Calculated properties

* cubic dibarium silicide in Fm3̄m: r2SCAN first moment of the normalized phonon density of states 99 1/cm, ΘD from the first moment of the phonon DOS 189 K, maximum phonon gap 42 1/cm, zero-point vibrational energy (ZPVE) 18.4 meV per atom, specific heat capacity at constant volume cV (T = 298 K) 0.241 J/(g K)
* tetragonal Rb₂ScSi₄O₁₀F in I4/m: r2SCAN average phonon frequency of the Rb atoms 91 1/cm, average phonon frequency of the Sc atoms 297 1/cm, average phonon frequency of the Si atoms 603 1/cm, average phonon frequency of the O atoms 502 1/cm, average phonon frequency of the F atoms 258 1/cm
* Cr23C6-type Co₂₀Al₃B₆: r2SCAN average phonon frequency of the Co atoms 225 1/cm, average phonon frequency of the Al atoms 274 1/cm, average phonon frequency of the B atoms 509 1/cm
* monoclinic Bi₁₂MnO₂₀ in C2: r2SCAN+U average phonon frequency of the Bi atoms 104 1/cm, average phonon frequency of the Mn atoms 306 1/cm, average phonon frequency of the O atoms 359 1/cm
* orthorhombic CsLa₂CuSe₄ in Cmcm: r2SCAN+rVV10 average phonon frequency of the Cs atoms 67 1/cm, average phonon frequency of the La atoms 110 1/cm, average phonon frequency of the Cu atoms 105 1/cm, average phonon frequency of the Se atoms 130 1/cm
* tetragonal Cs₂IrBr₄Cl₂ in I4/mmm: r2SCAN+rVV10 average phonon frequency of the Cs atoms 57 1/cm, average phonon frequency of the Ir atoms 136 1/cm, average phonon frequency of the Br atoms 114 1/cm, average phonon frequency of the Cl atoms 177 1/cm
* tetragonal tantalum monophosphide in I4₁md: r2SCAN first moment of the normalized phonon density of states 258 1/cm, ΘD from the first moment of the phonon DOS 494 K, maximum phonon gap 121 1/cm, zero-point vibrational energy (ZPVE) 47.9 meV per atom, specific heat capacity at constant volume cV (T = 298 K) 0.204 J/(g K)
* Rb2TiTeO6 in R3: r2SCAN average phonon frequency of the Rb atoms 101 1/cm, average phonon frequency of the Ti atoms 313 1/cm, average phonon frequency of the Te atoms 241 1/cm, average phonon frequency of the O atoms 437 1/cm